Calculated properties

According to ωB97M-V//ωB97X-D3(BJ), gaseous SeCl(OSiMe3) (name: chloro(trimethylsiloxo)selenium) has a Se 4p share of the extra electron's orbital in the relaxed anion of 81 %, a Cl 3p share of the extra electron's orbital in the relaxed anion of 10 %, a O 2p share of the extra electron's orbital in the relaxed anion of 7 % and a root-mean-square radius of the extra electron's orbital in the relaxed anion of 1.7 Å.